Calculated properties

Compound & Space group & Case & Method & on-site force constant of Pt along the softest direction [eV/Å²] & on-site force constant of Pt along the intermediate principal axis [eV/Å²] & on-site force constant of Pt along the stiffest direction [eV/Å²] \\
\hline
wurtzite ZnO & P63mc & Pt on Zn's site, charge -1, 1 unpaired electron, Pt relaxed off the site & HSE06 & 6.6 & 8.3 & 22.4 \\